Computed values

Crystal; Symmetry; Case; Functional; Remark; Total spin moment per cell [Bohr magnetons]; Maximum atom-resolved spin moment [Bohr magnetons]
Bi2Al4O9; Pbam; P substituting for O (site 2 of 4), 1 in 18; DFT (PBEsol); doubtful: the k-mesh, or the interpolation on it, may be too coarse; 0.500; 0.191
Ca₂Ta₂O₇; C2/m; Hf incorporated on the Ta sublattice (HfTa), 1/6 substitution; r2SCAN+rVV10; -; 1; 0.402
Cd3ZnS3Te; P1; Sb substituting for Cd (site 2 of 6), 1 in 12; DFT-LDA; doubtful; 0.500; 0.238
TiMo₄S₈Se₂; -; Re incorporated on the Mo sublattice (ReMo) (site 2 of 4) in a sheet, 1/8 substitution; DFT (PBEsol); doubtful; 0.331; 0.057
wolframite-type ScTaO₄; P2/c; Ni incorporated on the Ta sublattice (NiTa), 1/4 substitution; DFT (PBEsol); -; 1; 0.266
Ba2LaRuO6; R-3; Lu substituting for Ba, 1 in 6; r2SCAN+D3(BJ); not the ground state; 8; 1.699
ScCo₄Al; F4̄3m; -; DFT (r2SCAN); -; 23.53; 1.704
BeAgVO4; I-4; neutral Be on the Ag site, 35-atom cell; DFT (PBEsol); doubtful: the moment doesn't fit the electron count, so bands are partly filled on this k-mesh; 0.857; 0.147
Cs₂NiP₂S₆; P2₁/c; Rb incorporated on the Cs sublattice (RbCs), 1/8 substitution; DFT (PBEsol); -; 8; 1.231
BaSrS2O8; P-3m1; N substituting for O (1-fold site), 1 in 24; r2SCAN+D4; -; 1; 0.511
beta-KP₂BiSe₆; -; Sn incorporated on the Bi sublattice (SnBi), 1/4 substitution; DFT (PBEsol); doubtful: the moment doesn't fit the electron count, so bands are partly filled on this k-mesh; 0.867; 0.104
ZrSHCl; R3m; neutral Cl self-interstitial (Clᵢ), 28-atom supercell; DFT-LDA; doubtful; 0.000; 0.000